First-principles data

compound; symmetry; theory; result
C10H10Cl6N2O2U; P-1, no. 2; r²SCAN+rVV10; nearest neighbours (U–Cl) 2.65 Å
PdAu2Zn; I4/mmm; r²SCAN; "elastic constant (C11) 172 GPa; elastic constant (C12) 150 GPa; elastic constant (C13) 131 GPa; elastic constant (C33) 177 GPa; elastic constant (C44) 26.3 GPa; elastic constant (C66) 59.0 GPa"
Co3Ti2; I4/mmm, no. 139; r²SCAN; volume 13 Å³/atom
Ag2F6Zr; P21/c, no. 14; r²SCAN; "mean Bader basin volume (Ag) 20.4 Å³; mean Bader basin volume (Zr) 9.8 Å³; mean Bader basin volume (F) 15.5 Å³"